1. CdS2O6F2 (space group P-3): r2SCAN+rVV10 formation energy -1.66 eV per atom
2. Cs2HgO2(101) surface (space group I4/mmm), terminated by Cs over O, from the bulk band edges: HSE06 hybrid DFT electron affinity 0.40 eV
3. Ac3Si2S8I (space group C2/c), N_S center, Wyckoff position 8f (0.15, 0.1, 0.85): DD-RSH-CAM (remark: further charges may be stable) transition level above valence band (0/-1) 1.22 eV, transition level below conduction band (0/-1) 3.40 eV
4. BaMgF4(010) surface (space group Cmc2_1), terminated by F over F and Ba, from the bulk band edges: HSE06 hybrid DFT electron affinity 0.58 eV
5. Sm2O2(CN2) (space group P-3m1), Sm_i center: HSE06 hybrid DFT (remark: further charges may be stable; 4f levels left out) transition level above valence band (0/-1) 4.16 eV, transition level below conduction band (0/-1) 0.89 eV, transition level above valence band (-1/-3) 4.51 eV, transition level below conduction band (-1/-3) 0.54 eV
6. fibrous red P (space group P-1), interstitial H, in the growth that favours it most: r2SCAN+rVV10 with HSE06 band edges formation energy with Fermi level at valence band top (charge +1) 0.03 eV, formation energy with Fermi level at valence band top (charge 0) 1.73 eV, formation energy with Fermi level at valence band top (charge -1) 3.16 eV
7. Tl3Cu3Ta2S8 (space group C2), Ti_Ta center: r2SCAN+rVV10 with HSE06 band edges (remark: further charges may be stable) transition level above valence band (0/-1) 0.23 eV, transition level below conduction band (0/-1) 2.39 eV
8. Lu2Ru1.25Ti0.75O7 (space group Fd-3m), random solid solution: r2SCAN meta-GGA formation energy -2.85 eV per atom
9. LaNiSi2 (space group Cmcm), (001) surface, ending in LaNiSi2 over LaNiSi2: r2SCAN meta-GGA tensile surface stress averaged over directions 2.2 N/m
10. IrP2(001) surface (space group P2_1/c), terminated by P over P and Ir: r2SCAN meta-GGA outer atoms move out from slab middle (P) -0.30 Å
11. Ta2V0.75Co0.25O6 (space group P42/mnm), random alloy: r2SCAN+U volume 11.6 Å³ per atom
12. ZnTe, S migration by the interstitial mechanism, zinc-blende, charge -2: RPA+ on HSE06's orbitals (remark: this method missed its lab check) migration barrier (in all three dimensions) 0.95 eV
13. Sr2SnVO6(001) surface (space group P2_1/c), terminated by 2 O over SnV, from the bulk band edges: r2SCAN+U ionization energy 4.88 eV
14. GeNb2Te4 (space group P21/c), F on Te's site, site 4e at 0.44 0.24 0.12: r2SCAN+rVV10 with HSE06 band edges unpaired electrons (charge 0) 1, unpaired electrons (charge -1) 0.00
15. Y5Sn3 (space group P6_3/mcm), Ta as a dilute alloying solute: r2SCAN meta-GGA (remark: it replaces Y) heat of solution at saturation 1.56 eV, change of volume -18.8 Å³ per solute atom, solute moment 0.9 μB
16. FeNi7(100) surface (space group Fm-3m), terminated by 4 Ni over FeNi3: r2SCAN meta-GGA work function 4.83 eV
17. Rh0.767Ni0.233Al (space group Pm-3m), random solid solution: r2SCAN meta-GGA mean nearest neighbour distances (Ni–Al) 2.53 Å, mean nearest neighbour distances (Rh–Al) 2.57 Å
18. zinc-blende ZnSe (space group F-43m), As on Se's site: HSE06 hybrid DFT (remark: further charges may be stable) transition level above valence band (0/-1) 0.65 eV, transition level below conduction band (0/-1) 1.77 eV; vs lab value: ZnSe (F-43m): defect level above the valence band 110 meV (for As, acceptor), defect level above the valence band 0.7 eV (for As, acceptor, Se site)
19. RbInS2 (space group C2/c), (110) surface, ending in 2 S over In: r2SCAN+rVV10 filled surface states above valence top 0.79 eV, tensile surface stress averaged over directions -0.2 N/m
20. K(NH3)2NH2(110) surface (space group C222_1), terminated by H over H and NH3: r2SCAN+rVV10 surface energy 0.20 J/m²
21. Pb2Ti3O8 (space group C2/m), V_Ti center, Wyckoff position 4h (0, 0.26, 0.5), at the chemical potential limit most favourable to the defect: r2SCAN+rVV10 with HSE06 band edges (remark: further charges may be stable) formation energy with Fermi level at valence band top (charge -4) 5.55 eV
22. AgInTe2 (space group I-42d), N on Te's site, in the growth that favours it most: r2SCAN+rVV10 with HSE06 band edges formation energy with Fermi level in mid gap 3.11 eV
23. PdSeO3 (space group C2/m), Cl on O's site, site 4i at 0.11 0 0.87: r2SCAN+rVV10 with HSE06 band edges (remark: further charges may be stable) zero phonon line (hole capture at charge 0) 1.19 eV, relaxation energy (hole capture at charge 0) 0.29 eV, mean phonon energy (hole capture at charge 0) 45 meV, lower bound on the Huang Rhys factor (hole capture at charge 0) 6.5, classical barrier to nonradiative capture (hole capture at charge 0) 0.70 eV, emission peak if radiative (hole capture at charge 0) 0.90 eV
24. Hf3Ni4Ge4 (space group Immm), neutral Ni vacancy, Ni-rich: r2SCAN meta-GGA formation energy 1.27 eV